Simulation summary

1T-TiSe2 (P-3m1)
functional: revPBE
remark: it relaxed far from the starting structure; the same as without the splitting, since it is a metal in revPBE
highest vibrational frequency at Γ including longitudinal-transverse optical splitting: 287 1/cm

silver tungstate (Ag₂WO₄) (Pnn2)
functional: revPBE+D3
highest vibrational frequency at Γ including longitudinal-transverse optical splitting: 860 1/cm

spinel zinc gallate (Fd3̄m)
functional: PBE0
highest vibrational frequency at Γ including longitudinal-transverse optical splitting: 718 1/cm

brucite (magnesium hydroxide)
functional: HSE06
highest vibrational frequency at Γ including longitudinal-transverse optical splitting: 3922 1/cm

monoclinic lanthanum vanadate
functional: PBE+U
highest vibrational frequency at Γ including longitudinal-transverse optical splitting: 904 1/cm

CdSiP2 (I-42d)
functional: r²SCANh
highest vibrational frequency at Γ including longitudinal-transverse optical splitting: 513 1/cm

ZnWO4 (P2/c)
functional: r²SCAN0
highest vibrational frequency at Γ including longitudinal-transverse optical splitting: 951 1/cm

rocksalt strontium sulfide
functional: PBEsol
highest vibrational frequency at Γ including longitudinal-transverse optical splitting: 284 1/cm
wavenumber of the LO mode at the zone centre: 284 1/cm
experimental value: zone-centre LO phonon = 282 cm⁻¹

wurtzite cadmium selenide
functional: revPBE+D3
highest vibrational frequency at Γ including longitudinal-transverse optical splitting: 205 1/cm
experimental value: zone-centre LO phonon = 26.1 meV (bulk)

orthorhombic potassium thioantimonate
functional: PBE0
highest vibrational frequency at Γ including longitudinal-transverse optical splitting: 401 1/cm

platinum diselenide (PtSe₂) (P3̄m1)
functional: r²SCAN+rVV10, harmonic
remark: the same as without the splitting, since it is a metal in r²SCAN+rVV10
highest vibrational frequency at Γ including longitudinal-transverse optical splitting: 227 1/cm

KI (Fm-3m)
functional: LDA
highest vibrational frequency at Γ including longitudinal-transverse optical splitting: 146 1/cm
wavenumber of the LO mode at the zone centre: 146 1/cm
experimental value: zone-centre LO phonon = 139 cm⁻¹ (rock-salt, single crystal, from assignment of second-order Raman spectra)

spinel ZnFe2O4 (Fd-3m)
functional: revPBE
highest vibrational frequency at Γ including longitudinal-transverse optical splitting: 582 1/cm

potassium triniobate (KNb₃O₈) (Cmcm)
functional: r²SCAN, harmonic
highest vibrational frequency at Γ including longitudinal-transverse optical splitting: 1000 1/cm

spinel mercury chromium sulfide
functional: r2SCAN
remark: with HSE06's ε∞
highest vibrational frequency at Γ including longitudinal-transverse optical splitting: 382 1/cm

SiP2O7 (Pa-3)
functional: RPBE
highest vibrational frequency at Γ including longitudinal-transverse optical splitting: 1285 1/cm

KPb2Cl5 (P21/c)
functional: revPBE+D3
remark: it relaxed far from the starting structure
highest vibrational frequency at Γ including longitudinal-transverse optical splitting: 225 1/cm

scheelite-type barium tungstate
functional: PBE+D3
highest vibrational frequency at Γ including longitudinal-transverse optical splitting: 911 1/cm

magnesium aluminate spinel
functional: HSE06
highest vibrational frequency at Γ including longitudinal-transverse optical splitting: 859 1/cm

double perovskite barium magnesium tungstate
functional: PBE+U
highest vibrational frequency at Γ including longitudinal-transverse optical splitting: 782 1/cm

kyawthuite (bismuth antimonate)
functional: B3LYP
highest vibrational frequency at Γ including longitudinal-transverse optical splitting: 766 1/cm

carbon (C) (Fd3̄m)
functional: r²SCAN-L
remark: the same as without the splitting, since it has no polar mode
highest vibrational frequency at Γ including longitudinal-transverse optical splitting: 1296 1/cm
experimental value: zone-centre LO phonon = 1332.5 cm⁻¹ (diamond, TO and LO equal, Raman)

ZrS3 (P21/m)
functional: HSE06
highest vibrational frequency at Γ including longitudinal-transverse optical splitting: 559 1/cm

wurtzite aluminum nitride (P6₃mc)
functional: r²SCAN, harmonic
highest vibrational frequency at Γ including longitudinal-transverse optical splitting: 924 1/cm
experimental value: zone-centre LO phonon = 112.8 meV, or 909.8 cm⁻¹ (wurtzite, A1 (Γ1))